{"compound": "orthorhombic LaLiSn₂", "space_group": "Cmcm", "system": "relaxed using the r2SCAN functional, c the shortest axis and b the longest", "method": "r2SCAN + Boltzmann transport with a constant mean free path", "remark": "not checked against measurements", "three-axis average of the transverse orbital MR at a field-mean free path product of 100 T nm [%]": 3.8, "three-axis average of the transverse orbital MR at a field-mean free path product of 1000 T nm [%]": 79, "three-axis-averaged longitudinal orbital magnetoresistance at Bλ = 100 T·nm [%]": 3.2, "three-axis-averaged longitudinal orbital magnetoresistance at Bλ = 1000 T·nm [%]": 44}
{"compound": "pyrite-type Bi₂Pt", "system": "at the r2SCAN equilibrium geometry", "method": "LAK + Boltzmann transport with a constant mean free path", "remark": "not checked against measurements; without dispersion, so weakly bound layers or chains may lie too far apart", "three-axis average of the transverse orbital MR at a field-mean free path product of 100 T nm [%]": 4.4, "three-axis average of the transverse orbital MR at a field-mean free path product of 1000 T nm [%]": 140, "three-axis-averaged longitudinal orbital magnetoresistance at Bλ = 100 T·nm [%]": 1.7, "three-axis-averaged longitudinal orbital magnetoresistance at Bλ = 1000 T·nm [%]": 29}
{"compound": "orthorhombic AlPd₂", "space_group": "Pnma", "system": "geometry optimized at the r²SCAN level, axis convention b < a < c", "method": "LAK + Boltzmann transport with a constant mean free path", "remark": "not checked against measurements", "three-axis average of the transverse orbital MR at a field-mean free path product of 100 T nm [%]": 1.8, "three-axis average of the transverse orbital MR at a field-mean free path product of 1000 T nm [%]": 42, "three-axis-averaged longitudinal orbital magnetoresistance at Bλ = 100 T·nm [%]": 1.2, "three-axis-averaged longitudinal orbital magnetoresistance at Bλ = 1000 T·nm [%]": 25}
{"compound": "orthorhombic IrSiTa", "space_group": "Pnma", "system": "geometry optimized at the r²SCAN level, axis convention b < a < c", "method": "LAK + Boltzmann transport with a constant mean free path", "remark": "not checked against measurements", "three-axis average of the transverse orbital MR at a field-mean free path product of 100 T nm [%]": 1.9, "three-axis average of the transverse orbital MR at a field-mean free path product of 1000 T nm [%]": 68, "three-axis-averaged longitudinal orbital magnetoresistance at Bλ = 100 T·nm [%]": 0.88, "three-axis-averaged longitudinal orbital magnetoresistance at Bλ = 1000 T·nm [%]": 19}
{"compound": "CrB-type SiY", "space_group": "Cmcm", "system": "relaxed using the r2SCAN functional, c the shortest axis and b the longest", "method": "r2SCAN + Boltzmann transport with a constant mean free path", "remark": "not checked against measurements", "three-axis average of the transverse orbital MR at a field-mean free path product of 100 T nm [%]": 0.64, "three-axis average of the transverse orbital MR at a field-mean free path product of 1000 T nm [%]": 29, "three-axis-averaged longitudinal orbital magnetoresistance at Bλ = 100 T·nm [%]": 0.36, "three-axis-averaged longitudinal orbital magnetoresistance at Bλ = 1000 T·nm [%]": 18}
{"compound": "tetragonal LaRuSi", "space_group": "P4/nmm", "system": "at the r2SCAN equilibrium geometry", "method": "r2SCAN with spin–orbit coupling + Boltzmann transport with a constant mean free path", "remark": "not checked against measurements", "three-axis average of the transverse orbital MR at a field-mean free path product of 100 T nm [%]": 0.76, "three-axis average of the transverse orbital MR at a field-mean free path product of 1000 T nm [%]": 29, "three-axis-averaged longitudinal orbital magnetoresistance at Bλ = 100 T·nm [%]": 0.38, "three-axis-averaged longitudinal orbital magnetoresistance at Bλ = 1000 T·nm [%]": 10}
{"compound": "orthorhombic Cu₄Ge₄Lu₃", "space_group": "Immm", "system": "r²SCAN geometry, a < b < c setting", "method": "r2SCAN with spin–orbit coupling + Boltzmann transport with a constant mean free path", "remark": "not checked against measurements", "three-axis average of the transverse orbital MR at a field-mean free path product of 100 T nm [%]": 1.5, "three-axis average of the transverse orbital MR at a field-mean free path product of 1000 T nm [%]": 37, "three-axis-averaged longitudinal orbital magnetoresistance at Bλ = 100 T·nm [%]": 0.47, "three-axis-averaged longitudinal orbital magnetoresistance at Bλ = 1000 T·nm [%]": 8.3}
{"compound": "tetragonal AuNa₂", "space_group": "I4/mcm", "system": "at the r2SCAN equilibrium geometry", "method": "HSE06 + Boltzmann transport with a constant mean free path", "remark": "not checked against measurements", "three-axis average of the transverse orbital MR at a field-mean free path product of 100 T nm [%]": 2.2, "three-axis average of the transverse orbital MR at a field-mean free path product of 1000 T nm [%]": 49, "three-axis-averaged longitudinal orbital magnetoresistance at Bλ = 100 T·nm [%]": 1.2, "three-axis-averaged longitudinal orbital magnetoresistance at Bλ = 1000 T·nm [%]": 16}
{"compound": "NiAs-type BiPt", "system": "at the r2SCAN equilibrium geometry", "method": "LAK + Boltzmann transport with a constant mean free path", "remark": "not checked against measurements", "three-axis average of the transverse orbital MR at a field-mean free path product of 100 T nm [%]": 1.2, "three-axis average of the transverse orbital MR at a field-mean free path product of 1000 T nm [%]": 28, "three-axis-averaged longitudinal orbital magnetoresistance at Bλ = 100 T·nm [%]": 0.59, "three-axis-averaged longitudinal orbital magnetoresistance at Bλ = 1000 T·nm [%]": 13}
{"compound": "cubic Au₅Ca", "space_group": "F4̄3m", "system": "at the r2SCAN equilibrium geometry", "method": "HSE06 + Boltzmann transport with a constant mean free path", "remark": "not checked against measurements", "three-axis average of the transverse orbital MR at a field-mean free path product of 100 T nm [%]": 2.0, "three-axis average of the transverse orbital MR at a field-mean free path product of 1000 T nm [%]": 43, "three-axis-averaged longitudinal orbital magnetoresistance at Bλ = 100 T·nm [%]": 1.4, "three-axis-averaged longitudinal orbital magnetoresistance at Bλ = 1000 T·nm [%]": 29}
{"compound": "Rh", "system": "at the r2SCAN equilibrium geometry", "method": "r2SCAN with spin–orbit coupling + Boltzmann transport with a constant mean free path", "remark": "not checked against measurements", "three-axis average of the transverse orbital MR at a field-mean free path product of 100 T nm [%]": 0.52, "three-axis average of the transverse orbital MR at a field-mean free path product of 1000 T nm [%]": 19, "three-axis-averaged longitudinal orbital magnetoresistance at Bλ = 100 T·nm [%]": 0.26, "three-axis-averaged longitudinal orbital magnetoresistance at Bλ = 1000 T·nm [%]": 8.3}
{"compound": "orthorhombic Au₃Y", "space_group": "Pmmn", "system": "r2SCAN-relaxed structure, a < c < b", "method": "HSE06 + Boltzmann transport with a constant mean free path", "remark": "not checked against measurements", "three-axis average of the transverse orbital MR at a field-mean free path product of 100 T nm [%]": 2.6, "three-axis average of the transverse orbital MR at a field-mean free path product of 1000 T nm [%]": 66, "three-axis-averaged longitudinal orbital magnetoresistance at Bλ = 100 T·nm [%]": 1.1, "three-axis-averaged longitudinal orbital magnetoresistance at Bλ = 1000 T·nm [%]": 16}